MgO (magnesium monoxide), complex formed by Li incorporated on the Mg sublattice and Ti incorporated on the Mg sublattice (Li_Mg–Ti_Mg), charge 0, spin 1/2, about Cs symmetry, nucleus: Mg with 6 O at 2.07 to 2.13 Å, 2.96 Å from the atom with the most spin, mean of 2 alike
functional: DD-PBE0 on HSE06 geometries
quadrupole coupling eQVzz/h of ²⁵Mg: -1.30 MHz
net spin on the atom (in its Voronoi cell): 0.002 electrons